Simulation summary

Task: estimate the r²SCAN result for an O atom (bonded to 3 In and 1 Zn; 3.16 Å from the defect) at an O vacancy (charge 0; the missing O was bonded to 1 In, 1 Ga and 1 Zn; nearest metals Ga at 1.4 Å, Zn at 1.6 Å, In at 2.4 Å, Ga at 3.1 Å and In at 3.4 Å) in a-InGaZnO (In:Ga:Zn = 1:3:2) (remark: not checked against measurements; a learned potential made the glass; with the core hole its sign may differ).
Answer: initial-state oxygen 1s core-electron binding energy minus its mean value in the film without defects -0.60 eV and O 1s BE shift (initial state only, same atom, defective minus pristine) 0.05 eV

Task: estimate the r²SCAN result for Si_ad on Ca-terminated CaSi(010) (CrB prototype) (ideal bulk truncation, energetically most favorable termination) (remark: this method missed its lab check on pure metals' adatoms; uses lower magnetic states in which it wasn't relaxed).
Answer: diffusion barrier Em along [001] 1.41 eV, activation energy for diffusion along [001] (formation + migration), stoichiometric crystal at 300 °C 1.94 eV, activation energy for migration across [001] 1.62 eV and Q⊥ (E_f + Em) for diffusion perpendicular to [001], stoichiometric crystal at 300 °C 2.16 eV

Q: What does r²SCAN give for Ge_i in a-SiN:H ([H] = 20 at.%) (for q = +1, averaged over cells with only the lowest-energy site of each counted) (remark: the glass is a bond-switching model; the guest binds to a flaw of the glass in some cells)?
A: The Bader charge of Ge is 0.65 e and the total magnetic moment is 1 Bohr magnetons.

Task: estimate the optB88-vdW//rev-vdW-DF2 result for CHCCH* dissociation to CHCC* and H* on Mo/Si-terminated t-MoSi2(110) (remark: not checked against measurements).
Answer: reaction energy with each species adsorbed separately 0.95 eV